First-principles data

PBEsol run on tetragonal IrRh₂Sn [I4/mmm, No. 139], [001] axis strained by +3.6%, remaining dimensions unchanged finished: mean density of states in a window of roughly ±0.2 eV centred on E_F = 1.228 states/eV per atom, average Fermi velocity = 2.160 10⁵ m/s, strain energy = 20.36 meV per atom, uniaxial stress (tension positive) = 11.83 GPa
PBE run on orthorhombic VPtNi [Imm2, No. 44], (010)-plane biaxial strain: -1.2% finished: mean density of states in a window of roughly ±0.2 eV centred on E_F = 0.816 states/eV per atom, average Fermi velocity = 3.645 10⁵ m/s, strain energy = 2.830 meV per atom, average of the two in-plane principal stresses (tension taken as positive) = -3.052 GPa